{"formula": "ScAl", "sg": "Pm-3m", "case": "dissolved Sn, rich limits set by the pure elements or spontaneous vacancies, ignoring other compounds", "xc": "optB86b-vdW on r2SCAN geometries", "remark": "the same calculation in r2SCAN missed its lab check; may not be converged with the cell's size; this route is in doubt", "equilibrium activation energy of diffusion by Sc vacancies, from its most stable site (Sc-rich) [eV]": 4.38, "equilibrium activation energy of diffusion by Sc vacancies, from its most stable site (Al-rich) [eV]": 1.53}